Simulation summary

* VMoC [No. 29], sulfur substituting for carbon (S_C), site fraction 1/8: r²SCAN unit-cell edge length a 5.982 Å, b 4.619 Å, length of lattice vector c 5.205 Å, average bond length at the dopant site (6 nearest neighbors) 2.260 Å, ΔV_atom/V_atom 3.447 %
* RbMgCrF6 [P312], K substituting for Rb, 25% K: HSE unit-cell edge length a 5.251 Å, length of lattice vector c 6.052 Å, average bond length at the dopant site (6 nearest neighbors) 2.771 Å, ΔV_atom/V_atom -1.465 %